When the reaction O-H* + SnCl4 → O-SnCl3* + HCl (first ligand exchange) on α-cristobalite SiO2(101) with 4.9 single silanols per nm² (1.63 nm² cell) is calculated with transition-state theory on HSE06-D3(BJ)//r²SCAN+rVV10 with a ωB97M-V cluster correction (remark: r2SCAN+rVV10 missed its lab check on barriers), the log10 of the rate constant of crossing the barrier in s⁻¹ (from the adsorbed state, 300 °C) is 4.6 and the log10 of the rate constant of crossing the barrier in s⁻¹ (from the adsorbed state, 400 °C) is 5.7. We ran RPBE on Cu diffusion along the Σ7 (21-30)[0001] symmetric tilt grain boundary in hcp Ru (remark: the same calculation in r2SCAN missed its lab check; may depend on the cell's width) and found that its activation energy in the easiest direction minus the bulk's is -2.35 eV and its activation energy in the easiest direction minus the bulk's, plus the segregation energy is -2.96 eV. We ran ωB97M-V//r²SCAN+rVV10 on HfCp(NMe2)3 adsorbed on aminated monoclinic HfO2(001), with 3.8 bridging NH2 and 3.8 bridging OH per nm² (molecular adsorbate, areal density 0.95 nm⁻²) (remark: not checked against measurements; the surface is metastable, as it has a lower form) and found that its adsorption energy (negative if bound) is -1.20 eV. We ran r²SCAN on HSE06 geometries on substitutional Pt adjacent to substitutional Ga in diamond cubic Si (Fd-3m) (charge 0, spin 1/2, about Cs symmetry, nucleus: Si with 3 Si at 2.34 to 2.36 Å and 1 Pt at 2.35 Å, 2.35 Å from the atom with the most spin) and found that its net spin on the atom (in its Voronoi cell) is 0.201 electrons.